According to r2SCAN, an antimony substitutional on calcium in CaF2 in Fm-3m (remark: a lower state may be missing; this charge state isn't settled) has a local magnetic moment on the Sb atom in charge state -4, within its PAW sphere of 0.35 μB.